Calculated properties

We ran DFT-r2SCAN on Ti3Ni3Pt2 [#47] and found that its net spin magnetic moment including spin–orbit interaction is 1.67 μB per formula unit.